adsorbate-free Al(111), Cl atom (in Cl3Ti; bonded to Ti) of the adsorbed product of the step TiCl4 → TiCl3* + Cl*, areal coverage of 0.91 per square nanometer by r2SCAN+rVV10 (remark: the product may have lower forms) -> interatomic distance between bonded Cl and Ti atoms 2.25 Å, height above the topmost non-hydrogen atom of the adsorbate-free surface 3.0 Å